With r2SCAN, we obtain for Fe3CoRuAl5 (Pm) a ρ_calc of 6.07 g cm⁻³, an energy of cohesion of 4.67 eV per atom and a DOS at E_F of 0.395 per eV per atom. With r2SCAN+rVV10, we obtain for Cu2SnTaTe5 (P2/c) a ρ_calc of 6.85 g cm⁻³, an energy above the convex hull of competing phases of 47 meV per atom, an energy of cohesion of 3.87 eV per atom and a DOS at E_F of 0.18 per eV per atom. With r2SCAN, we obtain for VCoB8 (P21/c) a ρ_calc of 4.36 g cm⁻³, an energy above the convex hull of competing phases of 121 meV per atom, an energy of cohesion of 6.07 eV per atom and a DOS at E_F of 0.20 per eV per atom. With r2SCAN+U, we obtain for FeF4 (iron tetrafluoride) (Fdd2) a ρ_calc of 3.64 g cm⁻³. With r2SCAN, we obtain for CsRb2Ag3Bi2 (R-3m) a ρ_calc of 6.01 g cm⁻³, an energy above the convex hull of competing phases of -11 meV per atom and an energy of cohesion of 2.26 eV per atom. With r2SCAN+U+rVV10, we obtain for VF5 (vanadium pentafluoride) (P2_1) (treated as non-magnetic) a ρ_calc of 2.97 g cm⁻³. Calculations on RhVS4 (P4_122) with r2SCAN+rVV10 yield a ρ_calc of 4.34 g cm⁻³, an energy of cohesion of 4.55 eV per atom and a DOS at E_F of 0.147 per eV per atom. With r2SCAN+U+rVV10, we obtain for MnFe3In4O12 (Pmma) a ρ_calc of 6.21 g cm⁻³ and an energy above the convex hull of competing phases of 8 meV per atom.